Simulation summary

When an In atom (bonded to 6 O; 2.68 Å from the defect) at interstitial H (charge -1; as a hydroxyl; nearest metals In at 2.5 Å, In at 2.7 Å, In at 2.7 Å, In at 2.7 Å and In at 2.8 Å) in amorphous oxide of In and Ga in the atomic ratio 2:1 is calculated with HSE06 on r2SCAN geometries (remark: such values missed their lab check, which had only other elements; a learned potential made the glass; metals trap two of the electrons, and in HSE06 such forms are almost never as stable as charge +1; includes a lasting rearrangement of the glass), the ¹¹⁵In NQCC (C_Q) is 207 MHz.
We ran LAK on r2SCAN geometries on an In atom (bonded to 6 O; 3.50 Å from the defect) at an O vacancy (charge +2; the missing O was bonded to 3 In and 1 Zn; nearest metals In at 2.2 Å, In at 2.3 Å, Zn at 2.7 Å, In at 2.7 Å and In at 3.4 Å) in amorphous oxide of In and Zn in the atomic ratio 5:1 (remark: such values missed their lab check, which had only other elements; a learned potential made the glass) and found that its ¹¹⁵In NQCC (C_Q) is -80 MHz.
We ran HSE06 on r2SCAN geometries on an In atom (bonded to 5 O; 3.66 Å from the defect) at an O vacancy (charge 0; the missing O was bonded to 3 In and 1 Zn; nearest metals In at 1.6 Å, In at 2.1 Å, In at 2.4 Å, Zn at 2.7 Å and In at 3.7 Å) in amorphous oxide of In and Zn in the atomic ratio 2:1 (remark: such values missed their lab check, which had only other elements; a learned potential made the glass; it may ionize in a larger cell) and found that its ¹¹⁵In NQCC (C_Q) is 209 MHz.
We ran r2SCAN with semicore states on an In atom (bonded to 5 O at 2.01 to 2.45 Å) in amorphous oxide of In and Ga in the atomic ratio 1:1 (quenched sample no. 7, free of defects) (remark: such values missed their lab check, which had only other elements; a learned potential made the glass) and found that its ¹¹⁵In NQCC (C_Q) is -304 MHz.
We ran LAK on r2SCAN geometries on an In atom (bonded to 6 O at 2.09 to 2.26 Å) in amorphous oxide with a metal composition of In:Ga:Zn = 3:1:1 (quenched sample no. 7, free of defects) (remark: such values missed their lab check, which had only other elements; a learned potential made the glass) and found that its ¹¹⁵In NQCC (C_Q) is -138 MHz.
When an In atom (with a share of the trapped electrons; neighbours O at 2.21, 2.23, 2.26, 2.26 and 2.53 Å; nearest metal In at 3.12 Å; 1.76 Å from the defect) at an O vacancy (charge 0; the missing O was bonded to 4 In; nearest metals In at 1.8 Å, In at 1.9 Å, In at 2.2 Å, In at 2.9 Å and In at 3.5 Å) in a-In2O3 is calculated with r2SCAN (remark: such values missed their lab check, which had only other elements; a learned potential made the glass; it may ionize in a larger cell), the ¹¹⁵In NQCC (C_Q) is 155 MHz and the quadrupole asymmetry parameter η is 0.53.
We ran LAK on r2SCAN geometries on an In atom (bonded to 5 O and 1 H; to 6 O without the defect; 2.01 Å from the defect) at an O vacancy holding one H (charge -1; as H on metal; the missing O was bonded to 3 In; nearest metals In at 1.9 Å, In at 2.0 Å, In at 2.4 Å, In at 3.0 Å and Ga at 3.5 Å) in amorphous In-Ga-Zn oxide (In:Ga:Zn = 3:2:1) (remark: such values missed their lab check, which had only other elements; a learned potential made the glass; metals trap two of the electrons, and in HSE06 such forms are almost never as stable as charge +1) and found that its ¹¹⁵In NQCC (C_Q) is 250 MHz.